Li3BN2 (I41/amd, #141) / diffusion Monte Carlo on cohesion (with LDA's fixed nodes) / cohesive energy E_coh from diffusion quantum Monte Carlo: 4.36 eV atom⁻¹
Y2V2O7 (Fd-3m, #227) / spin-polarised G0W0@HSE06 / height of the lowest empty d state above the conduction band bottom from one-shot GW on top of HSE06: 0.00 eV
YPd3S4 (Pm-3n, #223) / r²SCAN / magnetization M: 0.00 Bohr magnetons per atom
PdSbO4 (I41md, #109), (110) surface / r2SCAN+rVV10 / electron work function: 6.94 eV
LaIr2O6 (P-31m, #162) / r²SCAN / bulk elastic modulus: 151 GPa
YHf2N3 (P-3m1, #164) / the RPA on the bulk modulus (on r2SCAN's orbitals) / bulk modulus K calculated within the RPA: 244.7 GPa
CdZn2Te3 (Cc, #9), (22-1) surface / r2SCAN+rVV10 / surface energy per unit area: 0.52 J/m2
AgHg2AlS4 (I-42m, #121) / r²SCAN / mass fraction released as S in the first step: 9.7 %
MoRu (Cmmm, #65) / r²SCAN / bulk elastic modulus: 294 GPa
HfP2S6 (Fdd2, #43) / r²SCAN / theoretical E_gap: 2.69 eV
Sc3TaN4 (Pm-3m) / r²SCAN / theoretical E_gap: 0.00 eV
Fe4Ni3 (P-1, #2) / r²SCAN / theoretical E_gap: 0.00 eV
Fe2TcAl (Fm-3m, #225) / r²SCAN / theoretical E_gap: 0.00 eV
Th2Tc2C3 (C2/m), (31-1) surface / r²SCAN / surface energy per unit area: 1.31 J/m2
Tc4Co11Ge5 (R-3m) / r²SCAN / largest atomic magnetic moment: 1.74 μ_B / J_s: 1.10 T / abs(P(E_F)): 59 % / min(E_non-FM) − E_FM: 36 meV per magnetic atom
AgGaTe2 (I-42d) / derived from r2SCAN and from the RPA on the volume (on r2SCAN's orbitals) / RPA contraction: 1.5 %